compound  space group  system  method  remark  CBM depth below vacuum [eV]
BeHg3Te4  I-42m  (100) surface plane, 12.6-Å-thick slab  HSE06 hybrid DFT  doubtful: the cells may differ in a second way, such as a distortion that only some of them made, so their differences needn't come from the stated change  3.81